Calculated properties

[r²SCAN and r²SCAN+rVV10] BiTeI (P3m1) (remark: signs depend on the cell's orientation): Pockels coefficient r51 = 8.83 pm/V, Pockels coefficient r33 = -6.07 pm/V, Pockels coefficient r22 = 5.94 pm/V, Pockels coefficient r13 = 0.56 pm/V
[r2SCAN] CsLiSO₃·2H₂O (Cm) (remark: signs depend on the cell's orientation): Pockels coefficient r11 = 2.38 pm/V, Pockels coefficient r21 = -2.34 pm/V, Pockels coefficient r23 = -2.04 pm/V, Pockels coefficient r62 = -1.99 pm/V, Pockels coefficient r33 = 1.48 pm/V, Pockels coefficient r42 = -1.23 pm/V
[r²SCAN and r²SCAN+rVV10] InPSe₃S (P1) (remark: signs depend on the cell's orientation): Pockels coefficient r42 = 4.03 pm/V, Pockels coefficient r11 = 1.94 pm/V, Pockels coefficient r53 = 1.72 pm/V, Pockels coefficient r31 = 1.59 pm/V, Pockels coefficient r22 = 1.21 pm/V, Pockels coefficient r12 = -0.97 pm/V
[r2SCAN] Ca₂AsPO₇ (Cm) (remark: signs depend on the cell's orientation): Pockels coefficient r31 = 0.92 pm/V, Pockels coefficient r62 = 0.82 pm/V, Pockels coefficient r21 = 0.73 pm/V, Pockels coefficient r23 = -0.67 pm/V, Pockels coefficient r53 = 0.41 pm/V, Pockels coefficient r11 = 0.38 pm/V
[r2SCAN] KLiSi₂O₅ (P2₁) (remark: signs depend on the cell's orientation): Pockels coefficient r41 = 0.15 pm/V, Pockels coefficient r43 = 0.12 pm/V
[r²SCAN and r²SCAN+rVV10] WSe₂ (P-6m2) (remark: signs depend on the cell's orientation): Pockels coefficient r22 = 0.46 pm/V
[r2SCAN] SrTaAsO₆ (P312) (remark: signs depend on the cell's orientation): Pockels coefficient r22 = -3.98 pm/V, Pockels coefficient r41 = -0.43 pm/V
[r2SCAN] ordered AgGaSe₀.₅S₁.₅ (C2) (remark: signs depend on the cell's orientation): Pockels coefficient r63 = -1.95 pm/V, Pockels coefficient r22 = -0.29 pm/V